DFT results

[HSE06 hybrid DFT] alpha-quartz silica (P3221), defect pair of a C atom occupying a Si lattice site and the H interstitial, most stable geometry for each charge state (remark: not checked against measurements): variation in defect formation energy with Fermi level at the top of the valence band, charge state +1, isotropic volume change of -1.5% = -55 meV, variation in defect formation energy with Fermi level at the top of the valence band, charge state +1, isotropic volume change of +1.5% = 62 meV, E_form(ε_biax = -2%) − E_form(ε_biax = 0), (001) plane, q = +1, E_F = E_V = -149 meV, E_form(ε_biax = +2%) − E_form(ε_biax = 0), (001) plane, q = +1, E_F = E_V = 179 meV, ΔE_form (-1% strain, uniaxial stress ∥ [100], q = +1, E_F at VBM, most stable orientation) = -85 meV, ΔE_form (+1% strain, uniaxial stress ∥ [100], q = +1, E_F at VBM, most stable orientation) = 10 meV